Computed values

We ran DFT (r2SCAN) on the (10-11) surface plane of C14 Mg2Y (top layer 2 Mg, then Mg and, on the other side, top layer Y, then YMg) and found that its mean surface energy is 1.03 J/m² and its mean tensile surface stress averaged over directions is 0.3 N/m.
We ran DFT (r2SCAN) on the (001) surface plane of Sc2Y2O (P4/mmm) (top layer 2 Sc, then Y2O and, on the other side, top layer Y2O, then 2 Sc) and found that its mean surface energy is 1.18 J/m² and its mean tensile surface stress averaged over directions is 1.8 N/m.